Computed values

r2SCAN with HSE06 band edges run on Ti3Pd5 in contact with F-terminated diamond(110) (remark: this method failed its lab check) finished: electron barrier height = 0.99 eV, hole barrier height = 4.31 eV
r2SCAN+rVV10 with HSE06 band edges run on Zn(0001)–ZnO(10−10) interface finished: electron barrier height = 0.03 eV
r2SCAN with HSE06 band edges run on ZrSi in contact with GaSb(001) (remark: this method failed a lab check: a barrier's change between two contacts on one III–V crystal; this method failed a lab check: a barrier's change between two nitrides or other such compounds on Si or Ge) finished: electron barrier height = 0.36 eV, hole barrier height = 0.17 eV
r2SCAN with HSE06 band edges run on Ta3Sn in contact with Si(001) (remark: this method failed its lab check) finished: electron barrier height = 0.40 eV, hole barrier height = 0.72 eV
r2SCAN+rVV10 with HSE06 band edges run on SrHg(110) (Pm-3m) deposited on GaN(11-20) (P63mc) (remark: this method failed a lab check: a barrier's change between two metals on one substrate) finished: electron barrier height = 1.01 eV, hole barrier height = 2.19 eV
r2SCAN+rVV10 with HSE06 band edges run on CoGe(001) (C2/m) deposited on SrS2(001) (I4/mcm) (remark: this method failed a lab check: a barrier's change between two metals on one substrate) finished: electron barrier height = 1.79 eV, hole barrier height = 0.59 eV
r2SCAN+rVV10 with HSE06 band edges run on monolayer PtSe2 on Pb(100) (remark: this method failed a lab check: a barrier's change between two contacts, against spectra) finished: electron barrier height = 0.648 eV, hole barrier height = 1.093 eV
r2SCAN+rVV10 with HSE06 band edges run on ThIr5(10-10) (P6/mmm) deposited on BaTe3(100) (P-421m) (remark: this method failed a lab check: a barrier's change between two metals on one substrate) finished: electron barrier height = 0.76 eV, hole barrier height = 0.62 eV
r2SCAN+rVV10 with HSE06 band edges run on TiSi2(001) (Fddd) deposited on PbTiO3(100) (P4mm) (remark: this method failed a lab check: a barrier's change between two metals on one substrate) finished: electron barrier height = 0.59 eV, hole barrier height = 2.27 eV
r2SCAN+rVV10 with HSE06 band edges run on Al(111)–NaCl(001) interface finished: electron barrier height = 2.92 eV
r2SCAN with HSE06 band edges run on Sm in contact with 4H-SiC(0001) (remark: this method failed its lab check; 4f levels left out) finished: electron barrier height = 1.43 eV, hole barrier height = 1.71 eV
r2SCAN with HSE06 band edges run on Ru2Si in contact with GaN(0001) (remark: this method failed its lab check) finished: electron barrier height = 1.43 eV, hole barrier height = 1.73 eV